rhombohedral LaMg2Ni9 [R-3m], (11-20) surface / DFT (r2SCAN) / work function 3.76 eV
Sr2NiRh2 [Cmce] / DFT (r2SCAN) / density 6.68 g/cm³ / energy above competing phases 11 meV/atom / cohesive energy 4.02 eV/atom / states at Fermi level 0.50 per eV per atom
orthorhombic Zn2PN3 [Cmc2_1] / AFQMC on cohesion (against r2SCAN) / correction by AFQMC to the cohesive energy 0.02 eV per atom
hexagonal TaAg2 [P6/mmm], (10-10) surface / DFT (r2SCAN) / surface energy 1.83 J/m²